Compound	Symmetry	System	Method	Remark	Substitution energy [eV]
Ga3AlAs4	P21	Ge substituting for Ga (site 3 of 3), 1 in 12	r2SCAN+SOC	doubtful: it includes the strain energy of another functional's geometry	1.21
cubic CdS	F-43m	Lu_{Cd} center, 1 out of 16	r2SCAN+SOC	doubtful	-1.86
palmierite-type V2Sr3O8	-	Na_{V} center, 1 out of 4	PBEsol	doubtful: two programs disagree under PBEsol	12.69
rhombohedral Zr8C5N3	R-3m	S_{C} center (site 2 of 3), 1 out of 10	SevenNet-l3i5 (machine-learned potential)	-	-0.59
tetragonal SnGaAg6	P4/mmm	Pd_{Ag} center (next to 8 Ag and 4 Ga), 1 out of 24	r2SCAN	doubtful	-0.66
A15 Cr3Si	-	Nb_{Si} center, 1 out of 8	r2SCAN	-	3.30
Ag4TeSe5	I4/m	Cl substituting for Se (next to 5 Ag and 1 Te), 1 in 15	PBEsol	-	-0.64
Mn2AlB2	P4/mbm	Re substituting for Mn, 1 in 12	r2SCAN	doubtful: it includes the strain energy of another functional's geometry	0.21
Ta4MoSe10	Cm	Bi substituting for Ta (site 3 of 4), 1 in 12	HSE06+D3(BJ)	-	4.36
α-KTe	-	rubidium-on-potassium substitution (site 1 of 2), 1-in-18 replacement	HSE06	-	0.03
tetragonal Al3FeSc12	P4/mmm	Mn_{Sc} center (site 2 of 5), 1 out of 24	PBEsol	-	0.74
tetragonal Pd5LaCaP2	P4/mmm	Ba_{Ca} center, 1 out of 4	r2SCAN	-	1.35
chalcopyrite ZnGeP2	I-42d	Be_{Ge} center, 1 out of 10	r2SCAN+rVV10	-	1.10
monoclinic WB	C2/c	Br_{B} center, 1 out of 14	r2SCAN+SOC	doubtful: it includes the strain energy of another functional's geometry	9.42
Pt4S3Te5	P3m1	Se substituting for Te (site 2 of 5), 1 in 20	rVV10	-	-0.05
tetragonal AlCuV2	P4/mmm	Ag_{Cu} center, 1 out of 8	HSE06	-	0.86
monoclinic Cu2B2SSe3	C2	Te_{S} center, 1 out of 4	mBEEF	doubtful: it includes the strain energy of another functional's geometry	1.28
tetragonal Co8Ta3Ti	P-4m2	Sc_{Ta} center (next to 12 Co and 4 Ta), 1 out of 6	PET-OMat-S (machine-learned potential)	-	-0.12
rhombohedral TaLaBa2O6	R-3	Ca_{Ta} center, 1 out of 4	PBEsol	-	8.48
A15 AlNb3	Pm-3n	Au_{Al} center, 1 out of 8	r2SCAN	-	0.04
D019 WIr3	P63/mmc	Zr substituting for W, 1 in 6	BLYP	doubtful: it includes the strain energy of another functional's geometry	-2.04
Ba7Al13	P-3m1	La substituting for Ba (site 2 of 4), 1 in 14	N12	doubtful: it includes the strain energy of another functional's geometry	-0.89
chalcopyrite CuAlS2	I-42d	Pd substituting for Al, 1 in 8	MACE-MPA-0 (machine-learned potential)	-	2.91
Rh3Zn	I4/mmm	In substituting for Zn, 1 in 8	r2SCAN+SOC	doubtful: it includes the strain energy of another functional's geometry	0.07